First-principles data

Q: What does GGA-PBEsol give for InGaSTe (Pm) (+1% biaxial strain in the (001) plane) (remark: doubtful)?
A: The average high-frequency dielectric constant is 13.84 and the long-wavelength refractive index n_∞ averaged over polarisation directions is 3.720.

Q: What does GGA-PBEsol give for AgCdNaSiTe4 (I-4) (remark: doubtful)?
A: The average high-frequency dielectric constant is 8.369 and the long-wavelength refractive index n_∞ averaged over polarisation directions is 2.893.

Task: estimate the r2SCAN meta-GGA result for Cl5Cs2OTa (I4mm).
Answer: average high-frequency dielectric constant 2.736, long-wavelength refractive index n_∞ averaged over polarisation directions 1.654 and n_e − n_o -0.046

Task: estimate the r2SCAN meta-GGA result for the magnesium beryllium cadmium telluride Mg4BeCdTe6 (Cm).
Answer: average high-frequency dielectric constant 5.612 and long-wavelength refractive index n_∞ averaged over polarisation directions 2.369